{"formula": "rhombohedral HfSiC2", "sg": "R3m, no. 160", "case": "(11-20) face, 8.2 Å slab", "xc": "DFT-PBE", "ionization potential (IP) [eV]": 3.77}